DFT results

Compound & Space group & System & Functional & Remark & Result \\
\hline
reaction Al(N(CH3)3)* → Al* + N(CH3)3* on Al/Cu-terminated η2-CuAl(001) (axes b < c < a) & - & - & optB88-vdW//rev-vdW-DF2 & this method puts whole depositions too far uphill & reaction energy for separately adsorbed reactants and products -0.16 eV \\
the gas-phase dissociation Te(NH2)(NHtBu)⁺ → Te(NHtBu)⁺ + NH2 & - & - & ωB97M-V//ωB97X-D3(BJ) & not checked against measurements; a ground state's spin is unsure; spin-contaminated; the ion is at best metastable & dissociation energy D_0 2.51 eV \\
regular Al-O bond near the interface of amorphous Al$_2$O$_3$ on monolayer MoS$_2$ & - & 2.1 Å into the amorphous Al2O3 from interface 1, total charge 0, reaction: Al-O + H2 → Al-H + H-O & RPBE & one path at one site in one model; may include a change elsewhere in the stack; not checked against measurements & forward activation energy 1.61 eV \\
amorphous HfO2 on amorphous SiO2 & - & O atom (bonded to 2 Si at 1.71 to 1.72 Å and 1 Hf at 2.32 Å; 6.2 Å from the defect's centre; 1.4 Å into the amorphous SiO2 from the interface) at interstitial H (charge +1; 1.3 Å into the amorphous HfO2 from the interface) in a stack & HSE06 ΔSCF & atoms' shifts narrowly missed their lab check; one small model of the interface; includes a wider rearrangement of the stack & O 1s BE shift vs. the same atom without the defect 0.30 eV \\
an In vacancy with added 3 H near the interface of amorphous HfO2 on amorphous In2O3 & - & 3.0 Å into the amorphous In2O3 from interface 1 & HSE06 & one site in one model; includes a wider rearrangement of the stack; an unsure charge correction; not checked against measurements & ΔE of the passivation reaction with H$_2$ molecules as reference, E$_F$ = midgap of a-In$_2$O$_3$ (ΔE < 0 exothermic) -7.66 eV \\
the aqueous cleavage of the Ti-N bond of Ti(OOH)(OH)2-NHTi(OH)3 (a cluster model of titanium nitride in peroxide) by H2O2 (keeping its O-O bond) & - & 3 further explicit waters, etchant at 1 mol/L, a path on which the metal first binds the new group & r2SCAN-D4/SMD//B3LYP-D4 & this method missed its lab check; the change with temperature is unreliable; the vibrations don't confirm a saddle; the metal has fewer neighbors than in many solids, so may react far more easily than its film; the metal may hold too few waters; ωB97M-V's barriers on metals are below measured ones; forms with a further bridge, which can be much lower, were left out & log10 of the pseudo-first-order Eyring rate constant per bond in s⁻¹ at 80 °C and 1 mol/L etchant 7.1 \\
triclinic Ge$_4$SeS$_3$ & No. 2 & Cl$_{i}$, ordered compound, μ$_i$ set to the pure elements & r2SCAN+rVV10 with HSE06 band edges & a lower state may be missing; not converged with the cell's size; not checked against measurements & midgap formation energy 0.08 eV; defect charge state q (E$_F$ at midgap) -1 e \\
amorphous In-Zn oxide (In:Zn = 2:1) & - & Zn atom (bonded to 4 O; 3.26 Å from the defect) at an O vacancy (charge +2; the missing O was bonded to 3 In; nearest metals In at 2.1 Å, In at 2.5 Å, In at 2.8 Å, Zn at 3.0 Å and Zn at 3.3 Å) & HSE06 on r2SCAN geometries & such values missed their lab check; a learned potential made the glass; includes a lasting rearrangement of the glass & electric quadrupole interaction constant C_Q(⁶⁷Zn) -10.7 MHz \\
Zn-site-doped ZnO (P63mc, [P]/([P]+[Zn]) = 2.78%, N_P = 1.2×10²¹ cm⁻³) & - & neutral dopant superlattice, lattice fixed at the undoped r2SCAN value, C$_s$ site, without SOC & LAK on r2SCAN geometries & not checked against measurements; another form is close in energy, and other methods may prefer it & E$_v$(doped) − E$_v$(undoped) for the lowest sublevel of the split edge -0.037 eV; spectral weight of the lowest sublevel of the split valence band edge 35 %; energy shift upon doping of the second-lowest component of the split valence band maximum 0.054 eV; spectral weight of the second-lowest VBM-derived level 33 % \\
amorphous Ga$_2$O$_3$ & - & O atom (bonded to 3 Ga; 3.57 Å from the defect) at an O vacancy with one H 2.5 Å away (charge -1; as H on metal; the missing O was bonded to 3 Ga; the metals nearest to the vacant site are Ga at 1.1 Å, Ga at 1.6 Å, Ga at 2.5 Å, Ga at 3.1 Å and Ga at 3.4 Å) & r2SCAN & such values missed their lab check; a learned potential made the glass; metals trap two of the electrons & NQCC C_Q for ¹⁷O 6.10 MHz; quadrupolar asymmetry 0.19 \\
free-standing (100) film of 6 cation layers cut from body-centred tetragonal (P42/mnm) ZnO & - & hkl for a 5.5 × 5.5 × 3.3 Å cell, 2×1 in-plane cell, +2 HF per face per 36 Å² & r2SCAN+rVV10 & not checked against measurements & percentage change from bulk in the separation of cation layers 1 and 2 (labelled from the surface inwards, mean of upper and lower faces) 1.4 %; percentage change from bulk in the separation of cation layers 2 and 3 (labelled from the surface inwards, mean of upper and lower faces) 0.1 %; percentage change from bulk in the separation of cation layers 3 and 4 (labelled from the surface inwards, mean of upper and lower faces) 0.0 % \\
InGaZnO$_4$ in a low-density amorphous state at 5.24 g/cm³ & - & Ga atom (neighbours O at 1.79, 1.82 and 1.85 Å; H at 1.84 Å; nearest metal Ga at 3.29 Å; 1.83 Å from the defect) at an O vacancy holding one H (charge 0; as H on metal; the missing O was bonded to 2 Ga and 1 Zn; nearest metals Ga at 1.8 Å, Ga at 1.8 Å, In at 3.0 Å, Zn at 3.1 Å and Zn at 4.0 Å) & HSE06 on r2SCAN geometries & not checked against measurements; a learned potential made the glass; this method's Ga and In couplings were 30 to 70% too small in two measured radicals; the isotropic part lacks core polarization; this form is never the stable one in HSE06 & ⁶⁹Ga isotropic hyperfine coupling constant -12.8 MHz; ⁶⁹Ga principal hyperfine coupling (smallest in magnitude) -4.2 MHz; ⁶⁹Ga hyperfine coupling A$_{yy}$ (intermediate-magnitude principal value) -16.9 MHz; principal ⁶⁹Ga hyperfine coupling constant of largest magnitude -17.4 MHz \\